Computed values

- tetragonal TiWRu2N2 [P4mm]: PET-OMat-S (machine-learned potential) (remark: without LO-TO splitting) top optical phonon 636 cm-1
- gamma-GaSe [R3m], +1.5% biaxial strain in the (0001) plane, other dimensions held: PBE+D3(BJ) (remark: without LO-TO splitting) top optical phonon 302 cm-1; vs measured: unstrained GaSe (γ, R3m): highest zone-centre phonon 307.4 cm⁻¹ (single crystal, 298 K, A1 mode, Raman scattering)
- trigonal Ga4AlBN6 [P3m1]: PET-MAD-S 1.6 (machine-learned potential) (remark: without LO-TO splitting) top optical phonon 1122 cm-1
- trigonal Ru3O [P-31c]: PET-OMAD-S (machine-learned potential) (remark: without LO-TO splitting) top optical phonon 376 cm-1